DFT results

Within rev-vdW-DF2//r2SCAN+rVV10, the etch step H2O2(g) → H2O (near the surface, with no covalent bond to it) + O (on the site's own Si and its neighbour Si), with the surface's Si-Si parted (the first reaction of H2O2 near the Si-O back bond of (*O)(*Si)(*SiH)SiH; O inserted in one of its back bonds) on Si(100)-2×1 with the dangling bond of every dimer atom saturated by one H (lateral cell size: 1.18 nm²) (remark: r2SCAN+rVV10 missed its lab check on barriers; another bond may react more easily) is found to have an activation barrier (from the adsorbed state) of 0.36 eV, a transition-state energy (relative to the separated reactants) of 0.04 eV, a reverse barrier of 5.50 eV and an overall barrier (largest rise from any state to a later one) of 0.36 eV.
Within rev-vdW-DF2//r2SCAN+rVV10, the etch step (*O)2SiF2 + H2O(g) → (*O)SiF2(OH) + *OH (H2O breaking the Si-O back bond) on fluorine-terminated (0001) surface of α-quartz SiO2 (9.7 F atoms per nm²) (lateral cell size: 1.44 nm²) (remark: r2SCAN+rVV10 missed its lab check on barriers; a higher saddle may lie on the way) is found to have an activation barrier (from the adsorbed state) of 1.06 eV, a transition-state energy (relative to the separated reactants) of 0.78 eV and a reverse barrier of 0.93 eV.
The reaction SiHCl3(g) → SiHCl2* + Cl* (dissociative adsorption; the two halves go to the two atoms of one dimer) at whichever two nearby dimer atoms give the lowest path (bare Ge and bare Ge) on clean Si(001)-(2×1) capped with a single atomic layer of Ge (2.36 nm² simulation cell) was studied in rev-vdW-DF2//r2SCAN+rVV10 (remark: r2SCAN+rVV10 missed its lab check on barriers), where its activation barrier (from the adsorbed state) equals 0.39 eV, its transition-state energy (relative to the separated reactants) equals 0.00 eV, its reverse barrier equals 1.47 eV and its overall barrier (largest rise from any state to a later one) equals 0.39 eV.
The reaction O-H* + O-HfBr3* → (O)2HfBr2* + HBr (later ligand exchange; following O-H* + HfBr4 → O-HfBr3* + HBr; the grafted Hf is bonded to two O and one OH of the surface) on hydroxylated monoclinic HfO2(-111) surface with terminal and bridging OH densities of 2.3 and 2.3 nm⁻², respectively (1.31 nm² simulation cell) was studied in r2SCAN+rVV10 (remark: this method missed its lab check on barriers; a lower path may exist; other bonds change too; the saddle may be that of another motion), where its activation barrier equals 2.00 eV, its reverse barrier (from the adsorbed products) equals 0.10 eV and its overall barrier (largest rise from any state to a later one, desorption included) equals 2.54 eV.
Within HSE06-D3(BJ)//r2SCAN+rVV10, the reaction N-H* + Mo(cht)(CO)3 → N-Mo(CO)3(cht·H)* (Mo(cht)(CO)3 = tricarbonyl(cycloheptatriene)molybdenum) on amorphous Si3N4, surface groups: 4.3 NH2/nm² + 4.3 NH/nm² (1.16 nm² periodic slab model) (remark: r2SCAN+rVV10 missed its lab check on barriers; a higher saddle may lie on the way; a lower path may exist; its edge-sharing tetrahedra may be unusually reactive; one patch of a glass that a learned potential made; the slab has a lower form) is found to have an activation barrier (from the adsorbed state) of 1.73 eV and a transition-state energy (relative to the separated reactants) of 0.71 eV.
The reaction BuSH → SBu* + H* (by S-H scission; BuSH = butanethiol) on 2×1-reconstructed Ge(100) with both atoms of each dimer terminated by one H apiece (1.28 nm² periodic slab model) was studied in optB88-vdW//r2SCAN+rVV10 (remark: r2SCAN+rVV10 missed its lab check on barriers), where its activation barrier (from the adsorbed state) equals 1.15 eV and its transition-state energy (relative to the separated reactants) equals 0.65 eV.
The reaction Al-O + NH3 → Al-NH2 + H-O of one molecule with one Al-O bond in amorphous-phase Al2O3 (one representative bond of length 1.91 Å between the attacked Al (bound to 5 O) and the departing O (bound to 4 Al, at 91°, 92° and 156° to the bond)) was studied in r2SCAN+rVV10 (remark: barely checked against measurements; a learned potential made the glass; other bonds change too; probably about 0.2 eV too low, to judge by coupled cluster on molecules; the search is unsure in glasses with a metal; includes the molecule's move from another atom, where it may react more easily; the attacked bond doesn't fully break; the starting state may be no true minimum), where its activation barrier (from the molecule's lowest state beside the bond) equals 1.64 eV.
The reaction SiF4(g) → SiF3* + F* (dissociative adsorption; SiF3 goes to the C atom and F to the Si atom) at an atom of a step's edge and a top atom bonded to it (bare Si and bare C) on stepped 4H-SiC(000-1) surface with bilayer steps, H-terminated except at the reaction site (2.62 nm² simulation cell) was studied in r2SCAN+rVV10 (remark: this method missed its lab check on barriers; no saddle was found), where its activation barrier (from the start of the path) equals 0.00 eV.